Simulation summary

DFT-HSE06 predicts that LiB2F7 (C2/m, #12) has a theoretical direct band gap of 11.04 eV.